At the DFT (r2SCAN) level, CoFeTiLu [F$\bar{4}$3m, #216] shows a magnetic moment of 0.00 μB per atom.
According to DFT (r2SCAN), MgAc$_2$S$_4$ [Ama2, #40] has a magnetic moment of 0.00 μB per atom.
At the DFT (r2SCAN) level, Ni4Be2GaSi [P4/mmm] shows a magnetic moment of 0.00 μB per atom.
At the r2SCAN+rVV10 level, Li$_2$PtO$_6$H$_6$ [C2, #5] shows a magnetic moment of 0.00 μB per atom.
At the r2SCAN+U level, FeMn$_2$AsO$_8$ [Cmmm, #65] shows a magnetic moment of 0.00 μB per atom.
According to r2SCAN+U, CrKCl$_3$ [Cc, #9] has a magnetic moment of 0.00 μB per atom.
At the hybrid DFT (HSE06) level, AuLiI$_4$ [P$\bar{1}$, #2] shows a magnetic moment of 0.00 μB per atom.
At the DFT (PBE) level, VZrAs [I4/mmm, #139] shows a magnetic moment of 0.00 μB per atom.
At the DFT (r2SCAN) level, GaRbF$_4$ [Pmmn, #59] shows a magnetic moment of 0.00 μB per atom.
At the DFT (r2SCAN) level, NbNa$_5$O$_5$ [C2/c, #15] shows a magnetic moment of 0.00 μB per atom.
According to r2SCAN+U, Co$_2$Na$_3$O$_5$ [C2/m, #12] (remark: the magnetic order is undecided) has a magnetic moment of 0.00 μB per atom.
According to r2SCAN+rVV10, In3SbSeS2 [P3m1] has a magnetic moment of 0.00 μB per atom.
According to DFT (r2SCAN), InRh$_2$Pa [I4/mmm, #139] has a magnetic moment of 0.00 μB per atom.
At the DFT (r2SCAN) level, CuSmP$_2$ [I4/mmm, #139] (remark: 4f moments left out) shows a magnetic moment of 0.00 μB per atom.
According to DFT (PBE), K3LuCl6 [P21/c] has a magnetic moment of 0.00 μB per atom.
At the r2SCANh level, NbZrO$_3$N [P2$_1$, #4] shows a magnetic moment of 0.00 μB per atom.